AlO₅ScTi in Amm2 / r2SCAN / mass per unit volume: 3.67 g/cm^3 / decomposition energy (negative if stable): 37 meV atom⁻¹ / cohesive energy of the solid: 6.77 eV atom⁻¹
La4Bi2O3 in P42/nnm / r²SCAN+rVV10 / mass per unit volume: 7.57 g/cm^3 / decomposition energy (negative if stable): 55 meV atom⁻¹ / cohesive energy of the solid: 6.00 eV atom⁻¹ / DOS at the Fermi level: 0.31 per eV per atom
dithallium sulfide in P6₃/mmc / HSE06+D3 / mass per unit volume: 8.36 g/cm^3 / decomposition energy (negative if stable): 32 meV atom⁻¹; vs observed: Tl2S (R-3): density 8 g/cm³ (specific gravity)
cobalt sulfoantimonide in Pca2₁ / r²SCAN+rVV10 / mass per unit volume: 7.17 g/cm^3 / cohesive energy of the solid: 4.00 eV atom⁻¹; vs observed: density 7.02 g/cm³ (willyamite)